Within DFT-r2SCAN, the (211) surface of CuBC4N4 (P-43m) (ending in N over C (out of 3 C) and N, from the bulk band edges) is found to have an electron affinity of 4.11 eV.
A Te monovacancy in ordered AgInTe1.5S0.5 (C2) (position 2a, x/a = 0, y/b = 0.73, z/c = 0) was studied in DD-RSH-CAM (remark: further charges may be stable), where its transition level above valence band (+2/0) equals 0.33 eV, its transition level below conduction band (+2/0) equals 1.00 eV, its transition level above valence band (0/-2) equals 1.29 eV and its transition level below conduction band (0/-2) equals 0.03 eV.
Within DFT-HSE06, Si vacancy in YSiSe3 (P21/c) (remark: further charges may be stable) is found to have a transition level above valence band (+1/0) of 0.36 eV, a transition level below conduction band (+1/0) of 2.36 eV, a transition level above valence band (0/-2) of 1.18 eV, a transition level below conduction band (0/-2) of 1.54 eV, a transition level above valence band (-2/-4) of 2.41 eV and a transition level below conduction band (-2/-4) of 0.31 eV.
V on As's site in CsCdAsSe3 (P21/c) (in the growth that favours it most) was studied in r²SCAN+rVV10 with HSE06 band edges, where its formation energy with Fermi level at valence band top (charge +2) equals -0.14 eV, its formation energy with Fermi level at valence band top (charge +1) equals 0.34 eV, its formation energy with Fermi level at valence band top (charge -1) equals 3.44 eV, its formation energy with Fermi level at valence band top (charge -2) equals 5.53 eV, its formation energy with Fermi level at valence band top (charge -3) equals 7.93 eV and its formation energy with Fermi level at valence band top (charge -4) equals 10.85 eV.
Within DFT-r2SCAN, the Cu3AsSe3S(20-1) surface (Cm) (top layer Cu2SeS, then Cu) is found to have a work function of 5.48 eV.
Within r²SCAN with HSE06 band edges, Ge vacancy in GeSi7 (P-43m) (in the growth that favours it most) is found to have a formation energy with Fermi level at valence band top (charge +2) of 4.32 eV, a formation energy with Fermi level at valence band top (charge +1) of 4.13 eV, a formation energy with Fermi level at valence band top (charge 0) of 4.23 eV, a formation energy with Fermi level at valence band top (charge -1) of 4.98 eV, a formation energy with Fermi level at valence band top (charge -2) of 6.03 eV and a formation energy with Fermi level at valence band top (charge -3) of 7.86 eV.
Within r²SCAN+rVV10 with HSE06 band edges, a Si-on-Sb antisite in chalcopyrite CdSiSb2 (defect formation energy minimized over growth conditions) is found to have a formation energy with Fermi level in mid gap of 0.48 eV.
the MoLuO4Br(01-1) surface (P-1) (top layer O, then Br and Lu, from the bulk band edges) was studied in DFT-HSE06, where its electron affinity equals 5.26 eV.
Within r²SCAN+rVV10 with HSE06 band edges, a Mo monovacancy in ordered MoSe1.5S0.5 (P3m1) (1b site (1/3, 2/3, 0.49)) is found to have an emission width at 300 K (electron capture at charge 0) of 0.17 eV.
Within DFT-r2SCAN, the (001) surface of Zn2SnSiAs4 (I-42m) (ending in half a plane of Zn over 2 As, from the bulk band edges) is found to have an electron affinity of 4.12 eV.
Within r²SCAN with HSE06 band edges, Mg on Cu's site in AgCu3O2 (R-3m) (remark: further charges may be stable) is found to have a unpaired electrons (charge +1) of 0.00 and a unpaired electrons (charge 0) of 1.
the PtBaP(110) surface (P213) (top layer Ba, then PtBaP) was studied in DFT-r2SCAN, where its tensile surface stress averaged over directions equals 0.6 N/m.
Within r²SCAN with HSE06 band edges, the H interstitial in Na3BP2 (P21/c) is found to have a transition level above valence band (+1/-1) of 0.98 eV and a transition level below conduction band (+1/-1) of 1.63 eV.
A substitutional N impurity at the Te site in AgLaOTe (P4/nmm) (defect formation energy minimized over growth conditions) was studied in r²SCAN with HSE06 band edges, where its formation energy with Fermi level at valence band top (charge 0) equals 4.76 eV and its formation energy with Fermi level at valence band top (charge -1) equals 4.78 eV.
The (01-1) surface of Zn3V4(PO4)6 (P-1) (ending in O over Zn, O, 2 O, P, VO2, PO, 2 O, V, PO2, ZnO and O and, on the other side, ending in 2 O over P, VO2, PO, 2 O, V, PO2, ZnO and O) was studied in r²SCAN+U, where its mean surface energy equals 1.16 J/m², its filled surface states above valence top equals 0.19 eV, its empty surface states below conduction bottom equals 0.41 eV and its mean tensile surface stress averaged over directions equals 0.1 N/m.
A substitutional Fe impurity at the Zn site in ZnTbCsSe3 (Cmcm) was studied in r²SCAN+rVV10 with HSE06 band edges, where its zero phonon line (hole capture at charge -1) equals 1.94 eV, its relaxation energy (hole capture at charge -1) equals 0.39 eV, its mean phonon energy (hole capture at charge -1) equals 19 meV, its lower bound on the Huang Rhys factor (hole capture at charge -1) equals 20.4, its classical barrier to nonradiative capture (hole capture at charge -1) equals 1.55 eV and its emission peak if radiative (hole capture at charge -1) equals 1.55 eV.
Ca2Br3Cl (P-3m1) was studied in DFT-HSE06, where its calculated layer band gap equals 6.51 eV.
Within DFT-HSE06, a random alloy of Pb0.933Cd0.067S (Fm-3m) is found to have a calculated band gap of 1.02 eV.
Within DD-RSH-CAM, a S monovacancy in ordered CdTe0.75S0.25 (Pmn21) is found to have a transition level above valence band (+2/0) of 0.85 eV and a transition level below conduction band (+2/0) of 1.20 eV.
F on O's site in Bi3Al5O12 (Ia-3d) (in the growth that favours it most) was studied in r²SCAN with HSE06 band edges (remark: further charges may be stable), where its formation energy with Fermi level in mid gap equals 0.91 eV.
Within DFT-r2SCAN, the Cr3Nb3N(110) surface (Fd-3m) (top layer half a layer of Cr, then 2 Nb and, on the other side, top layer half a layer of Cr, then Nb2Cr3N) is found to have a mean surface energy of 2.57 J/m² and a mean tensile surface stress averaged over directions of 0.6 N/m.
Within r²SCAN with HSE06 band edges, a substitutional Sn impurity at the In site in W2InAgO8 (P2/c) (defect formation energy minimized over growth conditions) (remark: further charges may be stable) is found to have a formation energy with Fermi level at valence band top (charge +1) of -0.97 eV.
Within r²SCAN with HSE06 band edges, Pm on Sr's site in Sr2(NO3)(OH)3 (P-62m) (in equilibrium with the phases into which the crystal would decompose) (remark: further charges may be stable) is found to have a formation energy with Fermi level at valence band top (charge +1) of -1.96 eV.
The (100) surface of Cs2Nb3O5Cl7 (C2/c) (ending in Cs over 3 Cl) was studied in r²SCAN+rVV10, where its tensile surface stress averaged over directions equals -0.1 N/m.